{"formula": "NaGdSe2", "sg": "R-3m, no. 166", "xc": "hybrid DFT (HSE06)", "theoretical E_g^dir [eV]": 2.71}
{"formula": "Na2SnS2", "sg": "Pbcn, no. 60", "xc": "hybrid DFT (HSE06)", "theoretical E_g^dir [eV]": 2.89, "theoretical electronic band gap E_g with SOC included [eV]": 2.89}
{"formula": "SrSi2O5", "sg": "C2/c, no. 15", "xc": "hybrid DFT (HSE06)", "theoretical E_g^dir [eV]": 6.38}
{"formula": "ZnBeO2", "sg": "Pna2_1, no. 33", "xc": "HSEsol", "theoretical E_g^dir [eV]": 4.81, "ρ_calc [g cm⁻³]": 5.01, "energy above the lowest-energy combination of other phases [meV per atom]": 29}
{"formula": "Ga2SbP", "sg": "I-42d, no. 122", "xc": "hybrid DFT (HSE06)", "theoretical E_g^dir [eV]": 1.58, "ρ_calc [g cm⁻³]": 5.01, "energy above the lowest-energy combination of other phases [meV per atom]": 39}
{"formula": "La3AlO6", "sg": "Cmc21", "xc": "hybrid DFT (HSE06)", "theoretical E_g^dir [eV]": 5.87, "theoretical electronic band gap E_g with SOC included [eV]": 5.82}
{"formula": "lithium zirconium chloride (Li2ZrCl6)", "sg": "P-31m, no. 162", "xc": "hybrid DFT (HSE06)", "theoretical E_g^dir [eV]": 4.90}
{"formula": "Ag2HgGeS4", "sg": "I-42m, no. 121", "xc": "hybrid DFT (HSE06)", "theoretical E_g^dir [eV]": 1.26, "ρ_calc [g cm⁻³]": 5.49, "energy above the lowest-energy combination of other phases [meV per atom]": 13, "lab value": "Ag2HgGeS4 (orthorhombic): density 5.629 g/cm³ (X-ray density)"}